Computed values

formula & space group & case & functional & remark & result \\
\hline
CN on CN-precovered Ru(0001) (precoverage 3.9 nm⁻²) & - & periodic surface cell of 1.02 square nanometres & optB88-vdW//rev-vdW-DF2 & the same calculation in rev-vdW-DF2 missed its lab check on clean surfaces & reaction energy to form it from the gases CH4, NH3 and H2 2.10 eV; change in adsorbate binding energy from the clean surface (positive = weakened, negative = strengthened) 0.43 eV \\
a-InGaZnO4 (cooling rate 270 K/ps) & - & Ga atom (bonded to 4 O; 3.13 Å from the defect) at an O vacancy holding one H (charge -1; as H on metal; the missing O was bonded to 1 In, 1 Ga and 2 Zn; nearest metals Ga at 1.9 Å, Zn at 2.1 Å, In at 2.3 Å, Ga at 2.4 Å and Zn at 2.5 Å) & HSE06 on r2SCAN geometries & such values missed their lab check; a learned potential made the glass; metals trap two of the electrons, and in HSE06 such forms are almost never as stable as charge +1; the sign means little, as η is near 1 & ⁷¹Ga NMR quadrupolar coupling parameter C_Q -20.1 MHz \\
gaseous Nb(SH)4 & - & name: tetrakis(sulfanyl)niobium & ωB97M-V//ωB97X-D3(BJ) & not checked against measurements & vertical ionization potential 7.90 eV; adiabatic ionization energy 7.44 eV \\
α-Al2O3 (0001) (hydroxylated, bridging OH: 15.3 nm⁻²) & - & surface O atom (bonded to Al, and to Ta of the adsorbate; 0.4 Å above the adsorbate-free surface's top heavy atom) beside the adsorbed product of the step O-H* + Ta(NMe2)5 → O-Ta(NMe2)4* + HNMe2, at a coverage of 0.73/nm² & PBEsol ΔSCF on r2SCAN+rVV10 geometries & its lab check passed, but had no case like this; the product may have lower forms & O 1s BE (vs. E_vac of the adsorbate-free surface, one-point calibration to experiment) 534.33 eV; ΔBE(O 1s) vs. the substrate peak -0.01 eV \\
F-Si(100) surface (2×1, 1 F on each dimer atom) & - & etch step (*Ge)(*Si)(*SiF)SiF + HF(g) → (*Si)(*SiF)SiF2 + *GeH (HF breaking the Si-Ge back bond; Ge in place of one of the site's Si neighbours), lateral cell size: 1.18 nm² & rev-vdW-DF2//r2SCAN+rVV10 & r2SCAN+rVV10 missed its lab check on barriers & E_act (adsorbed reactants → TS) 1.37 eV; E_TS (relative to separated reactants) 1.04 eV; ΔE‡_rev 1.54 eV \\
Si3N4/Al0.25Ga0.75N stack with interfaces on the polar Al0.25Ga0.75N faces & - & Al atom (bonded to 3 N at 1.84 Å; 0.0 Å from the defect's centre; 1.2 Å into the Al0.25Ga0.75N from the interface at the metal face (0001) of Al0.25Ga0.75N) at an Al dangling bond (backed by three N) (charge +1; 1.2 Å into the Al0.25Ga0.75N from the interface at the metal face (0001) of Al0.25Ga0.75N) in a stack & DFT-HSE06 & one small model of the interface & net charge on Al from ground-state IAO population analysis 1.14 e \\
quartz (SiO2) & P3221 & point defect Os_Si, spin-polarized, total moment 3 μB at charge state -1 and 2 μB at charge state -2, not the lowest-energy structure but a metastable one at charge state -2 & HISS + one-dimensional multiphonon theory with HSE06 coupling & the repulsion is overstated; depends on where the coupling is taken; such values missed their lab check badly, and real capture can be far faster & σ_n(T = 300 K) for direct multiphonon capture of an electron at a defect of charge -1 1.7e-20 cm² \\
amorphous In-Zn oxide (In:Zn = 1:1) & - & Zn atom (bonded to 4 O at 1.94 to 2.08 Å), defect-free, quenched sample 2 & DFT-r2SCAN & such values missed their lab check; a learned potential made the glass & nuclear quadrupole coupling constant C_Q of ⁶⁷Zn 21.8 MHz; EFG asymmetry parameter η 0.35 \\
gaseous Zr(NEt2)4⁺ & - & doublet, cation of: tetrakis(diethylamido)zirconium & ωB97X-D3(BJ) & - & Hirshfeld charge on Zr 0.64 e; least positive Hirshfeld charge on one diethylamido ligand -0.02 e; most positive Hirshfeld charge on one diethylamido ligand 0.39 e; Hirshfeld spin population on the Zr atom 0.00; lowest Hirshfeld spin population on one diethylamido ligand 0.03; highest Hirshfeld spin population on one diethylamido ligand 0.94 \\
cleavage of the Si-O bond in the HSQ model cluster SiH3-OSiH3 by aqueous F⁻ & - & associative pathway, 3 additional explicit waters, etchant concentration 1 mol/L & LC-ωPBE-D3(BJ)/SMD//B3LYP-D4 & this method missed its lab check & reactant-complex free energy at 25 °C, referenced to the free reactants 40.5 kJ mol⁻¹; ΔG(INT) vs. separated reactants (adduct, 25 °C) 29.1 kJ mol⁻¹; relative Gibbs energy of the post-reaction complex (25 °C, separated reactants as zero) 45.7 kJ mol⁻¹ \\
AlMe3 adsorbed on TiN(111), with a full layer of NH in the places of the next N & - & coverage 1.08 per nm², intact & r2SCAN+rVV10 & an idealized termination & distortion energy of the surface on adsorption 0.78 eV; molecular deformation energy on adsorption 0.80 eV; interaction term of the adsorption energy, with adsorbate and surface in their deformed geometries -2.58 eV; nonlocal dispersion contribution to the adsorption energy -0.43 eV \\
zinc-blende AlP & - & point defect Sb_P, charge-neutral & HSE06 (partly with r2SCAN force constants) + T-matrix & not checked against measurements & phonon frequency at the scattering resonance 2.5 THz \\
Pt2Al3 & P-3m1 & - & rev-vdW-DF2 & not checked against measurements & harmonic formation free energy at 200 °C -0.972 eV/atom; harmonic formation free energy at 300 °C -0.968 eV/atom; harmonic formation free energy at 400 °C -0.965 eV/atom \\
β-Si3N4(0001) with a mixed termination of 6.0 NH2 nm⁻² and 6.0 NH nm⁻² & - & etch step (*N)2(*NH)Si(SH) + HF(g) → (*N)2SiF(SH) + *NH2 (HF breaking the Si-N back bond (to *NH)), lateral cell size: 1.50 nm² & RPBE//r2SCAN+rVV10 & not checked against measurements & adsorption energy of the pre-reaction complex (negative if exothermic) -0.40 eV; energy change on forming the product from the separated reactants 1.80 eV \\
the reaction MoH2Cp2* + H* → MoHCp2* + H2* on Si-terminated hexagonal MoSi2(10-11) & - & - & harmonic transition-state theory on RPBE//rev-vdW-DF2 & the surface itself rearranges & log10 of the reverse rate constant in s⁻¹ at 300 °C, per site at unit coverages 6.1 \\
WSi2 & I4/mmm & (112) surface plane, outer planes as cut: Si/Si/W/Si at depths of 0.0/0.7/1.3/2.0 Å, axes: 3.2 × 3.2 × 7.9 Å & r2SCAN+rVV10//rev-vdW-DF2 & not checked against measurements & surface energy (at mid-range chemical potentials) 2.48 J m⁻² \\